First-principles data

1. rhombohedral La5Sc3Sb8 [R-3m, No. 166]: PET-OMAD-S+D3(BJ) (machine-learned potential) (remark: without LO-TO splitting) top zone-centre optical mode 190 1/cm